Simulation summary

compound & space group & system & theory & remark & highest zone-center phonon frequency [cm-1] & experimental value \\
\hline
rock-salt AgF & - & - & PET-OMat-S (machine-learned potential) & without LO-TO splitting & 165 & zone-centre TO phonon 176 cm⁻¹ (low temperature) \\
CoIrRuW & Pmmm, #47 & uniaxial strain ∥ [100]: -0.75% & optB88-vdW & without LO-TO splitting & 225 & - \\